- tetragonal Ag2CdGeS4 (No. 121): DFT (r2SCAN) density 4.77 g/cm3, E_compound − E_competing phases 15 meV atom⁻¹, cohesive energy 3.25 eV/atom; vs measured: Ag2CdGeS4 (orthorhombic): density = 4.8334 g/cm³ (calculated from X-ray cell)
- PbSe2 (I4/mcm): r²SCAN+rVV10 density 7.56 g/cm3, cohesive energy 3.25 eV/atom
- FeBe3AlB (R3m): DFT (r2SCAN) density 4.11 g/cm3
- trigonal Sc2CF2 (No. 164): DFT (r2SCAN) density 3.70 g/cm3, E_compound − E_competing phases -63 meV atom⁻¹, cohesive energy 6.18 eV/atom